DFT results

Crystal, Space group, Case, Theory, Result
In2AlGaO6, Cm, -, GGA-PBE, density 5.601 g/cm³; mean distance to the nearest neighbour 1.889 Å; lattice constant a 13.12 Å; lattice constant b 3.229 Å; lattice constant c 6.030 Å; β of the conventional cell 101.4 °
TiNbAl6, Cmmm, "molybdenum-on-niobium substitution (Mo_Nb), 1 in every 4 substituted", GGA-PBEsol, substitution energy 0.36 eV
PtSi4, P4/nbm, "neutral silicon antisite on the platinum site (Si_Pt), 40-atom supercell", GGA-PBE, density of states within about 0.4 eV of the Fermi level 0.359 states/eV per atom
YScTa2O8, P2, -, DFT-LDA, mean distance from Y to its 8 nearest neighbours 2.361 Å; mean distance from Sc to its 8 nearest neighbours 2.312 Å